We ran r2SCAN meta-GGA on AgAu₆Ga in Amm2, no. 38 and found that its mean imaginary dielectric constant ε₂ due to interband transitions at wavelengths of 800 to 2500 nm is 48.

When 1T-CNb₂S₂ is calculated with r2SCAN+rVV10, the mean imaginary dielectric constant ε₂ due to interband transitions at wavelengths of 800 to 2500 nm is 15.

When HfRhPt in P63/mmc is calculated with r2SCAN meta-GGA, the mean imaginary dielectric constant ε₂ due to interband transitions at wavelengths of 800 to 2500 nm is 30.

When AgAl₃Zr₁₂ in P4/mmm, no. 123 is calculated with r2SCAN meta-GGA, the mean imaginary dielectric constant ε₂ due to interband transitions at wavelengths of 800 to 2500 nm is 52.

When PtZr₂ in Pnma, no. 62 is calculated with r2SCAN meta-GGA, the mean imaginary dielectric constant ε₂ due to interband transitions at wavelengths of 800 to 2500 nm is 39.

When Al₄C₆Zr₃ in R3̄m, no. 166 is calculated with r2SCAN meta-GGA, the mean imaginary dielectric constant ε₂ due to interband transitions at wavelengths of 800 to 2500 nm is 12.

We ran r2SCAN meta-GGA on La4Pt7 in C222 and found that its mean imaginary dielectric constant ε₂ due to interband transitions at wavelengths of 800 to 2500 nm is 29.

When In₂Pd₃Se₂ in R3̄m, no. 166 is calculated with r2SCAN meta-GGA, the mean imaginary dielectric constant ε₂ due to interband transitions at wavelengths of 800 to 2500 nm is 28.

When As₂Bi₂Sr in R3̄m, no. 166 is calculated with r2SCAN+rVV10, the mean imaginary dielectric constant ε₂ due to interband transitions at wavelengths of 800 to 2500 nm is 24.

We ran r2SCAN meta-GGA on Th2RhB10 in Pbam and found that its mean imaginary dielectric constant ε₂ due to interband transitions at wavelengths of 800 to 2500 nm is 24.

We ran r2SCAN meta-GGA on Mn₃Rh in Immm, no. 71 and found that its mean imaginary dielectric constant ε₂ due to interband transitions at wavelengths of 800 to 2500 nm is 23.

When Co₂SiSr in P6₃/mmc, no. 194 is calculated with r2SCAN meta-GGA, the mean imaginary dielectric constant ε₂ due to interband transitions at wavelengths of 800 to 2500 nm is 11.

When AgPd in C2/m, no. 12 is calculated with r2SCAN meta-GGA, the mean imaginary dielectric constant ε₂ due to interband transitions at wavelengths of 800 to 2500 nm is 25.

We ran r2SCAN meta-GGA on Ni₂Si₂Zr in P4/nmm, no. 129 and found that its mean imaginary dielectric constant ε₂ due to interband transitions at wavelengths of 800 to 2500 nm is 27.

When PdPtZn in Pm, no. 6 is calculated with r2SCAN meta-GGA, the mean imaginary dielectric constant ε₂ due to interband transitions at wavelengths of 800 to 2500 nm is 39.

We ran r2SCAN meta-GGA on Ba₄BiO₁₂Sn₃ in Im3̄m, no. 229 and found that its mean imaginary dielectric constant ε₂ due to interband transitions at wavelengths of 800 to 2500 nm is 0.00.

When SSb₃Te₄Y₈ in R3̄m, no. 166 is calculated with r2SCAN+rVV10, the mean imaginary dielectric constant ε₂ due to interband transitions at wavelengths of 800 to 2500 nm is 14.

When Ir₃Mg₂Nb₂ in R3̄m, no. 166 is calculated with r2SCAN meta-GGA, the mean imaginary dielectric constant ε₂ due to interband transitions at wavelengths of 800 to 2500 nm is 21.

When Nb2N3 in Pnma is calculated with r2SCAN meta-GGA, the mean imaginary dielectric constant ε₂ due to interband transitions at wavelengths of 800 to 2500 nm is 6.9.

When Ag₂Cu₇ in I4/mmm, no. 139 is calculated with r2SCAN meta-GGA, the mean imaginary dielectric constant ε₂ due to interband transitions at wavelengths of 800 to 2500 nm is 7.0.

When Pd14AgBi in P4/mmm is calculated with r2SCAN meta-GGA, the mean imaginary dielectric constant ε₂ due to interband transitions at wavelengths of 800 to 2500 nm is 60.

We ran r2SCAN meta-GGA on Au₂HfPt in Pmmn, no. 59 and found that its mean imaginary dielectric constant ε₂ due to interband transitions at wavelengths of 800 to 2500 nm is 25.

When FeTiV₂ in Immm, no. 71 is calculated with r2SCAN meta-GGA, the mean imaginary dielectric constant ε₂ due to interband transitions at wavelengths of 800 to 2500 nm is 34.

We ran r2SCAN meta-GGA on Sr2CuAl7 in P-4m2 and found that its mean imaginary dielectric constant ε₂ due to interband transitions at wavelengths of 800 to 2500 nm is 30.